DD-PBE0 on HSE06 geometries predicts that a Ca_Hf-S_O pair in monoclinic HfO2 (space group No. 14) (charge -1, spin 1/2, on the O site with 3 Hf at a mean 2.08 Å, about C1 symmetry, nucleus: Hf with 6 O at 2.03 to 2.20 Å and 1 S at 2.47 Å, 2.47 Å from the atom with the most spin) (remark: this charge is never the stable one; the isotropic part lacks core polarization) has an isotropic ¹⁷⁷Hf hyperfine coupling a of -13.3 MHz and an axial ¹⁷⁷Hf hyperfine coupling b (A∥ = a + 2b) of -0.72 MHz.